Relaxed structures from a DFT study of Mn on Zr's site in ZrO2 (P21/c)

They can include metastable forms and reference structures, such as a clean host or a free molecule. Learned potentials proposed many of the starting structures, and made any amorphous part.

A periodic cell (MnO96Zr47, charge -1, net moment 4 μB), relaxed in HSE06:
144
Lattice="-4.2917 -10.4497 -5.2508 4.2917 -10.4497 5.2508 -11.1685 5.2249 5.2802" pbc="T T T"
Zr -3.375 -10.229 -3.727
O -4.933 -9.109 -2.751
O -4.488 -11.79 -2.496
O -4.496 -6.574 -2.498
O -2.609 -4.32 -1.851
O -2.614 -14.771 -1.835
O -7.731 -9.511 -1.838
O -2.607 -9.55 -1.837
Zr -6.061 -10.666 -1.521
Zr -6.057 -5.47 -1.527
Zr -3.817 -13.283 -1.095
Zr -8.965 -8.069 -1.093
Zr -3.811 -8.059 -1.09
O -2.109 -17.395 -0.793
O -7.231 -12.164 -0.775
O -2.106 -12.156 -0.78
O -12.412 -6.933 -0.768
O -7.263 -6.932 -0.77
O -2.103 -6.938 -0.784
O -5.317 -4.047 -0.188
O -0.22 -19.633 -0.134
O -5.378 -14.41 -0.12
O -0.215 -14.403 -0.136
O -10.521 -9.181 -0.106
O -5.37 -9.19 -0.115
O -0.226 -9.182 -0.123
O -10.523 -3.958 -0.105
O -0.221 -3.954 -0.128
O -4.911 -11.725 0.144
O -10.08 -6.491 0.146
O -4.922 -6.535 0.141
O -3.042 -13.968 0.787
O -3.036 -8.752 0.801
O -8.192 -8.746 0.8
O -13.346 -3.517 0.809
O -8.179 -3.508 0.792
O -3.023 -3.521 0.783
Mn -6.592 -2.496 0.886
Zr -1.357 -18.085 1.098
Zr -6.499 -12.838 1.107
Zr -1.34 -12.841 1.108
Zr -11.637 -7.62 1.117
Zr -6.487 -7.615 1.111
Zr -1.344 -7.604 1.115
Zr -11.642 -2.382 1.129
Zr -1.338 -2.382 1.102
Zr -4.247 -15.455 1.53
Zr 0.91 -15.449 1.517
Zr -9.402 -10.228 1.538
Zr -4.236 -10.234 1.543
Zr 0.907 -10.226 1.533
Zr -9.384 -4.996 1.544
Zr -4.279 -4.96 1.516
Zr 0.909 -4.999 1.527
Zr -4.294 0.162 1.56
O -2.542 -16.584 1.826
O -7.689 -6.12 1.846
O -2.546 -6.119 1.839
O -2.531 -0.901 1.844
O -2.543 -11.374 1.877
O -7.687 -11.346 1.856
O -12.837 -6.129 1.865
O -7.658 -0.868 1.87
O -5.811 -3.767 2.428
O -5.814 -14.331 2.511
O -0.649 -14.33 2.475
O -10.959 -9.105 2.522
O -5.795 -9.098 2.511
O -0.659 -9.11 2.517
O -10.963 -3.881 2.52
O -0.654 -3.877 2.504
O -5.805 1.379 2.514
O -5.355 -17.002 2.767
O -10.516 -11.79 2.792
O -5.358 -11.792 2.771
O -0.209 -11.787 2.786
O -10.504 -6.564 2.775
O -0.211 -6.565 2.758
O -5.364 -6.541 2.763
O -10.514 -1.346 2.78
O -5.227 -1.188 2.921
O -8.625 -14.767 3.428
O -3.476 -14.776 3.411
O -3.481 -9.571 3.448
O -8.625 -9.543 3.43
O 1.686 -9.546 3.407
O -8.64 -4.328 3.43
O -3.496 -4.313 3.41
O -8.628 0.915 3.442
Zr -6.924 -15.901 3.743
Zr -6.918 -5.42 3.728
Zr -1.789 -5.443 3.718
Zr -6.918 -0.256 3.716
Zr -12.073 -0.215 3.749
Zr -12.077 -10.675 3.761
Zr -6.918 -10.668 3.75
Zr -1.772 -10.698 3.779
Zr -12.072 -5.447 3.755
Zr -4.692 -2.791 4.119
Zr -9.828 -13.285 4.175
Zr -4.693 -13.3 4.159
Zr 0.465 -13.298 4.167
Zr -9.814 -8.055 4.172
Zr -4.677 -8.054 4.164
Zr 0.474 -8.074 4.167
Zr -9.829 -2.834 4.177
Zr -9.829 2.384 4.165
O -8.123 -12.155 4.488
O -2.979 -12.198 4.501
O 2.176 -12.148 4.474
O -8.109 -6.922 4.479
O -2.964 -6.938 4.464
O -8.135 -1.716 4.503
O -6.235 -9.175 5.13
O -1.087 -9.216 5.144
O -6.239 -3.947 5.116
O -0.713 -11.811 5.449
O -10.95 -11.723 5.408
O -5.791 -11.727 5.396
O -10.942 -6.497 5.416
O -5.781 -6.486 5.391
O -0.639 -6.505 5.384
O -10.943 -1.268 5.41
O -5.807 -1.286 5.439
O -10.94 3.957 5.402
O 1.239 -8.757 6.037
O -3.91 -3.505 6.043
O -9.049 -8.742 6.053
O -3.912 -8.711 6.053
O -9.063 -3.525 6.064
O -9.06 1.714 6.067
Zr -7.334 -7.622 6.372
Zr -2.197 -7.611 6.369
Zr -7.359 -2.388 6.381
Zr -5.035 -10.259 6.81
Zr -5.097 -4.987 6.776
O -8.555 -11.356 7.116
O -8.554 -6.139 7.117
O -3.393 -6.117 7.101
O -8.556 -0.901 7.124
O -6.668 -9.109 7.775
O -6.664 -3.884 7.764
O -6.216 -6.568 8.02
Zr -7.784 -5.457 9

A periodic cell (MnO96Zr47, charge -2, net moment 5 μB), relaxed in HSE06:
144
Lattice="-4.2917 -10.4497 -5.2508 4.2917 -10.4497 5.2508 -11.1685 5.2249 5.2802" pbc="T T T"
Zr -3.394 -10.239 -3.747
O -4.958 -9.117 -2.724
O -4.508 -11.782 -2.471
O -4.493 -6.584 -2.503
O -2.616 -14.764 -1.838
O -7.78 -9.553 -1.815
O -2.614 -9.552 -1.837
O -2.631 -4.363 -1.827
Zr -6.064 -10.674 -1.511
Zr -6.047 -5.441 -1.527
Zr -3.822 -13.281 -1.102
Zr -8.966 -8.056 -1.085
Zr -3.812 -8.07 -1.1
O -2.101 -17.379 -0.783
O -7.265 -12.167 -0.778
O -2.116 -12.155 -0.786
O -2.101 -6.954 -0.793
O -12.393 -6.946 -0.778
O -7.25 -6.941 -0.785
O -0.187 -19.584 -0.06
O -5.383 -14.395 -0.123
O -0.234 -14.398 -0.132
O -10.525 -9.183 -0.108
O -5.387 -9.18 -0.109
O -0.219 -9.18 -0.129
O -10.517 -3.959 -0.109
O -5.385 -3.955 -0.112
O -0.224 -3.973 -0.127
O -4.938 -11.718 0.145
O -10.071 -6.495 0.145
O -4.922 -6.495 0.125
O -3.051 -13.958 0.793
O -8.202 -8.726 0.812
O -3.06 -8.739 0.797
O -13.311 -3.542 0.809
O -8.201 -3.5 0.815
O -3.056 -3.524 0.82
Zr -1.317 -18.09 1.091
Zr -6.505 -12.849 1.114
Zr -1.333 -12.837 1.103
Zr -11.653 -7.614 1.117
Zr -6.489 -7.613 1.108
Zr -1.337 -7.622 1.105
Zr -11.647 -2.393 1.119
Zr -6.485 -2.386 1.11
Zr -1.335 -2.363 1.07
Zr -4.234 -15.454 1.533
Zr 0.911 -15.45 1.52
Zr -4.252 -10.23 1.541
Zr 0.945 -10.227 1.546
Zr -9.398 -5.002 1.544
Zr -4.247 -5.001 1.528
Zr 0.912 -4.99 1.515
Zr -4.242 0.23 1.532
Zr -9.404 -10.227 1.551
O -2.528 -16.563 1.84
O -2.551 -11.357 1.844
O -7.688 -11.342 1.849
O -7.679 -6.109 1.834
O -2.537 -6.127 1.838
O -7.688 -0.885 1.841
O -12.823 -6.123 1.867
O -2.543 -0.889 1.852
O -5.798 -14.328 2.512
O -0.657 -14.339 2.491
O -10.959 -9.091 2.524
O -5.816 -9.105 2.515
O -0.726 -9.106 2.492
O -10.955 -3.879 2.524
O -5.81 -3.881 2.513
O -0.652 -3.881 2.501
O -5.811 1.352 2.512
O -0.204 -6.567 2.749
O -5.344 -17.017 2.768
O -10.507 -11.753 2.786
O -5.365 -11.793 2.772
O -0.218 -11.796 2.75
O -10.497 -6.558 2.775
O -5.357 -6.573 2.751
O -10.506 -1.342 2.775
O -5.366 -1.342 2.766
O -8.61 -14.778 3.441
O -3.474 -14.776 3.434
O -8.634 -9.557 3.437
O -3.494 -9.563 3.433
O 1.59 -9.516 3.388
O -8.631 -4.333 3.438
O -3.485 -4.336 3.432
O -8.641 0.913 3.429
Zr -6.921 -15.898 3.739
Zr -1.762 -10.664 3.726
Zr -6.919 -5.452 3.741
Zr -1.766 -5.445 3.728
Zr -6.94 -0.211 3.737
Zr -12.077 -10.67 3.759
Zr -6.929 -10.677 3.754
Zr -12.073 -5.448 3.755
Zr -12.072 -0.224 3.754
Zr 0.484 -8.074 4.139
Zr -9.85 -13.313 4.178
Zr -4.67 -13.281 4.167
Zr 0.526 -13.263 4.169
Zr -9.825 -8.054 4.178
Zr -4.684 -8.06 4.167
Zr -9.825 -2.834 4.178
Zr -4.681 -2.842 4.172
Zr -9.872 2.447 4.163
O -8.1 -6.966 4.444
O -8.119 -12.166 4.482
O -2.963 -12.164 4.471
O 2.191 -12.232 4.485
O -2.964 -6.947 4.459
O -8.116 -1.708 4.468
O -6.233 -9.191 5.145
O -1.093 -9.178 5.136
O -6.247 -3.958 5.134
O -10.935 -11.703 5.403
O -5.784 -11.722 5.398
O -0.637 -11.711 5.387
O -10.955 -6.503 5.393
O -5.786 -6.488 5.363
O -0.652 -6.471 5.39
O -10.939 -1.274 5.403
O -5.787 -1.268 5.399
O -10.851 3.881 5.491
O -9.066 -8.747 6.061
O -3.912 -8.723 6.056
O 1.234 -8.721 6.06
O -9.056 -3.49 6.057
O -3.911 -3.511 6.054
O -9.041 1.696 6.06
Zr -7.358 -7.58 6.398
Zr -2.201 -7.603 6.36
Zr -7.342 -2.385 6.386
Zr -5.114 -10.212 6.803
Zr -5.141 -5.018 6.823
O -8.574 -6.14 7.016
O -8.55 -11.358 7.111
O -3.371 -6.103 7.09
O -8.55 -0.896 7.117
O -6.602 -3.801 7.746
O -6.699 -9.117 7.78
O -6.132 -6.6 7.958
Mn -7.832 -5.397 9
